Calculated properties

Within r2SCAN+D3(BJ)-ATM, Al5C3N in P6_3mc ((10-10)-plane biaxial strain: -1.5%) is found to have a theoretical smallest direct gap of 1.797 eV.